## cubic intermetallic Ag3ZnIn8 (#221), (111)-oriented surface, slab thickness = 7.5 Å
r2SCAN+D4 results
remark: doubtful
density of electronic states g(E) within roughly 0.2 eV on either side of the Fermi level: 0.350 states/eV per atom